## ordered WS1.25Se0.75 [Cm, #8], ε_biax = +1% in the (100) plane
PBE+D3(BJ) results
strain energy Es: 2.937 meV per atom
⟨σ∥⟩ (tension positive): 2.644 GPa

## AuIn [P4/mmm, #123], [001] axis strained by +3%, remaining dimensions unchanged
MACE-MPA-0 (machine-learned potential) results
strain energy Es: 3.649 meV per atom
σ (uniaxial, tension positive): 1.683 GPa

## ordered In0.5Al0.5P0.5Sb0.5 [R3m, #160], ε_[11-20] = +2%, uniaxial
r²SCAN results
strain energy Es: 2.739 meV per atom
σ (uniaxial, tension positive): 1.713 GPa

## ordered Sn0.5Ge2.5N4 [R-3m, #166], [1-100] axis strained by +2%, remaining dimensions unchanged
GGA-PBE results
strain energy Es: 5.178 meV per atom
σ (uniaxial, tension positive): 7.800 GPa

## ordered Sn0.5Si0.5O2 [P2, #3], ε_biax = -1.2% in the (100) plane
rigid-ion Morse (force field) results
strain energy Es: 0.685 meV per atom
⟨σ∥⟩ (tension positive): -0.606 GPa

## Mg2CdHg3O6 [R3], +2% biaxial strain in the (0001) plane, other dimensions held
PBE+D4 results
remark: doubtful: it includes the strain energy of another functional's geometry
strain energy Es: -1.866 meV per atom

## MnPTe3, sheet, -1.5% biaxial strain in its plane
SevenNet-0 (machine-learned potential) results
strain energy Es: 1.880 meV per atom
average in-plane stress (tensile positive): -0.516 N/m

## ordered CdSnS0.5Se1.5 [R3m, #160], ε_biax = +2% in the (10-10) plane
DFT-LDA results
strain energy Es: 4.839 meV per atom
⟨σ∥⟩ (tension positive): 1.778 GPa

## tausonite (SrTiO3), ε_biax = +0.8% in the (001) plane
GGA-PBE results
strain energy Es: 1.505 meV per atom
⟨σ∥⟩ (tension positive): 2.677 GPa

## wurtzite InSb, ε_biax = +1% in the (11-20) plane
revPBE+D3(BJ) results
strain energy Es: 1.586 meV per atom
⟨σ∥⟩ (tension positive): 0.779 GPa

## Cd7ZnS4Te4 [R3m], +3% uniaxial strain along [0001]
GGA-PBE results
strain energy Es: 5.088 meV per atom
σ (uniaxial, tension positive): 1.857 GPa

## alpha-Ga2O3 [R-3c, #167], ε_[11-20] = -1.2%, uniaxial
GGA-PBEsol results
strain energy Es: 1.371 meV per atom
σ (uniaxial, tension positive): -3.050 GPa